Compound & Symmetry & System & Functional & Remark & Result \\
\hline
NiAgIn4 & P4/mmm & neutral vacant In site (VIn), 24-atom cell & AM05 & - & density of states within about 0.4 eV of the Fermi level 0.434 states/eV per atom \\
Ga2Te2BrI & Cm & neutral I-on-Br antisite, 36-atom cell, from the pure elements & r²SCAN+D3(BJ) & - & formation energy 0.40 eV \\
Ta6Nb5 & C2/m & (100) surface, 11.7 Å film & r²SCAN+rVV10 & - & work function 3.61 eV \\
Zr4S2Se5Te & P3m1 & Br-on-Te substitution (BrTe), 1 in 4 & HSE06+D3(BJ) & - & density of states within about 0.4 eV of the Fermi level 0.196 states/eV per atom \\
Hf2BTe & R-3m & neutral Te-on-B antisite, 28-atom cell & HSE06 & - & density of states within about 0.4 eV of the Fermi level 0.250 states/eV per atom \\
Ba2SeH2(10-11) surface & P-3m1 & 6.9 Å film & BLYP & - & theoretical band gap 2.13 eV \\
CoPt4Ni4 & I4/mmm & - & EAM (force field) & - & bulk modulus 210 GPa \\
Ni2Al2Se5 & P-3m1 & two-dimensional structure, 1 layer & rVV10 & not the ground state; doubtful & formation energy -0.47 eV per atom \\
Sc4CS3 & Cmmm & - & PET-MAD-S 1.6 (machine-learned potential) & - & elastic Debye temperature 593.7 K \\
BaMg2LaCo & P4/mmm & neutral vacant Co site (VCo), 30-atom cell & v2-sregTM & - & density of states within about 0.4 eV of the Fermi level 0.760 states/eV per atom \\
MnAu3 & - & (0001)-oriented film, about 9 Å thick, with Cu for the outermost Au & r2SCAN & - & magnetic moment 1.16 μB per atom \\
NbTeSeI2 & C2/m & two-dimensional structure, 1 layer & r²SCAN+D3(BJ) & - & electron affinity 3.80 eV \\